Simulation summary

crystal  system  functional  remark  result
O vacancy with added N near the SiO$_2$/Si(001) interface (model 2)  0.8 Å on the silicon side of interface no. 1  r²SCAN  one site in one model; includes a wider rearrangement of the stack; its depth differs with its charge; the same calculation in HSE06 missed its lab check  thermodynamic transition level ε(+1/0) relative to the Si valence band maximum 0.25 eV
reactant adduct in the vapor-phase protolysis step RhCl(PF3)2 + H2O2 → Rh(OOH)(PF3)2 + HCl  singlet state  ωB97M-V//ωB97X-D3(BJ)  not checked against measurements  enthalpy at 298 K with respect to the infinitely separated reactants -102.6 kJ mol⁻¹
bare β-Ga2O3(010)  ligand transfer O* + Htfac → O-H* + tfac* (tfac = trifluoroacetylacetonate), which hands tfac to a top Ga atom (originally bonded to 3 O), 1.37 nm² cell  RPBE//r2SCAN+rVV10  not checked against measurements; the surface is metastable, as it has a lower form  ΔE$_{ads}$ before reaction (negative if bound) 0.13 eV; reaction energy from the separated reactants to the product -1.37 eV; energy change of reaction from isolated reactants to product, with the surface in its lowest-energy structure found -1.94 eV
Ir(hfac)(CO)$_2$* → Ir(hfac)(CO)* + CO* step on an iridium(211) surface precovered with 2.2 boron atoms per nm²  1.82 nm² cell, hfac: hexafluoroacetylacetonate  r2SCAN+rVV10//rev-vdW-DF2  the same calculation in rev-vdW-DF2 missed its lab check on clean surfaces' barriers; it binds differently on the clean surface  E$_{TS}$(covered) − E$_{TS}$(clean), both relative to the gas phase 1.24 eV